Calculated properties

When CoAgK2F6 (Fm-3m) (+1% equibiaxial strain in (001), other strain components zero) is calculated with PBE (remark: doubtful: the cells may differ in a second way, such as a distortion that only some of them made, so their differences needn't come from the stated change), the density of states within about 0.2 eV of the Fermi level is 0.727 states/eV per atom, the spin polarisation near the Fermi level is -58.35 %, the largest spin moment on one atom is 2.797 μB, the energy relative to the unstrained cell is -4.516 meV/atom and the mean in-plane stress, positive in tension is 0.809 GPa.
When SnHf3 (Fm-3m) is calculated with r²SCAN, the density of states within about 0.2 eV of the Fermi level is 1.475 states/eV per atom and the mean Fermi velocity is 2.267 10⁵ m/s.
When antimony(III,V) oxide (P42/mnm) is calculated with MS2, the density of states within about 0.2 eV of the Fermi level is 0.298 states/eV per atom.
When V2ScN2Br (P-6m2) is calculated with AM05, the density of states within about 0.2 eV of the Fermi level is 0.692 states/eV per atom.